Calculated properties

PBEsol gives scheelite-type strontium tungsten oxide (uniaxially strained by -1.6% along [110]) a V/N of 14.3 Å³/atom.
SG4 predicts that Zn₂Cu₆N (P4/mmm, tetragonal) has a V/N of 11.8 Å³/atom.